DFT results

Compound	Symmetry	Functional	Result
TiBaN₂	P4/nmm	optPBE-vdW	Voigt–Reuss–Hill shear modulus 47.25 GPa; Hill-averaged Young's modulus 123.3 GPa; elastic modulus C11 180.6 GPa; elastic modulus C12 131.2 GPa; elastic modulus C13 58.92 GPa
ZrLa₂CaO₆	R3	DFT-PBEsol	Voigt–Reuss–Hill shear modulus 55.33 GPa; Hill-averaged Young's modulus 142.6 GPa; elastic modulus C11 236.0 GPa; elastic modulus C12 118.2 GPa; elastic modulus C13 64.49 GPa
Pt₄Ti₂HfSb₄	I4̄2m	PET-MAD-S 1.6 (machine-learned potential)	Voigt–Reuss–Hill shear modulus 33.80 GPa; Hill-averaged Young's modulus 91.49 GPa; elastic modulus C11 135.4 GPa; elastic modulus C12 92.38 GPa; elastic modulus C13 89.58 GPa; elastic modulus C33 124.8 GPa
ordered Ba₀.₅Ca₀.₅F	R3̄m	PET-MAD-S 1.6 (machine-learned potential)	Voigt–Reuss–Hill shear modulus 23.60 GPa; Hill-averaged Young's modulus 59.48 GPa; elastic modulus C11 73.47 GPa; elastic modulus C12 22.72 GPa; elastic modulus C13 24.42 GPa; elastic modulus C33 82.79 GPa